Calculated properties

- KUSiO5 (C2/c): r²SCAN+U Si 3p orbital occupancy per atom 0.9, band center ε_3p − E_VBM of occupied Si states -4.43 eV, O 2p orbital occupancy per atom 4.9, band center ε_2p − E_VBM of occupied O states -2.90 eV
- Ti2RuCu (P4/mmm): r2SCAN Ti 3d orbital occupancy per atom 2.9, titanium 3d band centre (filled states only, Fermi level at zero) -2.23 eV, Ru 4d orbital occupancy per atom 7.4, ruthenium 4d band centre (filled states only, Fermi level at zero) -3.09 eV, Cu 3d orbital occupancy per atom 9.6, copper 3d band centre (filled states only, Fermi level at zero) -3.55 eV
- tetragonal BaAg₂GaTe₄ (I-42m, No. 121): r²SCAN+rVV10 Ga 4p orbital occupancy per atom 2.0, Te 5s orbital occupancy per atom 1.8, tellurium 5s band centre (filled states only, Fermi level at zero) -10.90 eV, Te 5p orbital occupancy per atom 4.7, tellurium 5p band centre (filled states only, Fermi level at zero) -2.26 eV
- triclinic Cu₂HgI₅ (P1, No. 1): r²SCAN+U+rVV10 Cu 3d orbital occupancy per atom 9.8, copper 3d band centre (filled states only, Fermi level at zero) -2.76 eV, Hg 5d orbital occupancy per atom 10, mercury 5d band centre (filled states only, Fermi level at zero) -6.66 eV, I 5p orbital occupancy per atom 5.4, iodine 5p band centre (filled states only, Fermi level at zero) -2.12 eV
- trigonal LaGaGe₂ (P-3m1, No. 164): r2SCAN Ga 4p orbital occupancy per atom 1.8, gallium 4p band centre (filled states only, Fermi level at zero) -4.28 eV, Ge 4s orbital occupancy per atom 1.3, germanium 4s band centre (filled states only, Fermi level at zero) -8.75 eV, Ge 4p orbital occupancy per atom 2.8, germanium 4p band centre (filled states only, Fermi level at zero) -3.17 eV
- tetragonal Zr₃Sn₂ (P4/mbm, No. 127): r2SCAN Zr 4d orbital occupancy per atom 3.1, zirconium 4d band centre (filled states only, Fermi level at zero) -1.49 eV, Sn 5s orbital occupancy per atom 1.3, tin 5s band centre (filled states only, Fermi level at zero) -7.96 eV, Sn 5p orbital occupancy per atom 2.9, tin 5p band centre (filled states only, Fermi level at zero) -2.77 eV
- cubic Cu₄ZnSn (F-43m, No. 216): r2SCAN Cu 3d orbital occupancy per atom 9.8, copper 3d band centre (filled states only, Fermi level at zero) -3.06 eV, Zn 3d orbital occupancy per atom 10, zinc 3d band centre (filled states only, Fermi level at zero) -7.60 eV, Sn 5s orbital occupancy per atom 1.6, tin 5s band centre (filled states only, Fermi level at zero) -7.62 eV
- hexagonal La₂Ag₆Zn₃ (P-62m, No. 189): r2SCAN La 5d orbital occupancy per atom 2.5, lanthanum 5d band centre (filled states only, Fermi level at zero) -1.99 eV, La 4f orbital occupancy per atom 0.1, lanthanum 4f band centre (filled states only, Fermi level at zero) -1.75 eV, Ag 4d orbital occupancy per atom 9.8, silver 4d band centre (filled states only, Fermi level at zero) -4.97 eV